DFT results

GGA-PBEsol gives ordered In0.6Ga0.4P in R-3m, no. 166 (using the In3Al2P5 cell parameters) an electronic density of states near the Fermi level (within about 0.2 eV) of 0.471 states/eV per atom.